Calculated properties

Q: What does HSE06 give for tetragonal (P42/nmc) HfO2 co-doped with 6.25 at.% Ba and 6.25 at.% W (cation basis) (σ = 0, single SQS configuration, Hf28Ba2W2O64) (remark: the same calculation in r2SCAN+rVV10 missed its lab check; the tetragonal cell is distorted, and is tetragonal only on average)?
A: The mean static permittivity (at fixed strain) is 32.5, the lowest principal static permittivity (at fixed strain) is 22.5, the middle principal static permittivity (at fixed strain) is 36.2 and the highest principal static permittivity (at fixed strain) is 38.9.

Task: estimate the binary-encounter-Bethe (BEB) theory on Hartree-Fock orbitals with an ωB97M-V threshold result for gaseous Ti(NMe2)3(OSiH3) (name: tris(dimethylamido)(siloxo)titanium) (remark: not checked against measurements).
Answer: electron-impact ionization rate coefficient (Maxwellian electrons, kT = 2 eV) 1.1e-15 m³/s, electron-impact ionization rate coefficient (Maxwellian electrons, kT = 3 eV) 7.2e-15 m³/s, electron-impact ionization rate coefficient (Maxwellian electrons, kT = 5 eV) 4.2e-14 m³/s and electron-impact ionization rate coefficient (Maxwellian electrons, kT = 10 eV) 2.2e-13 m³/s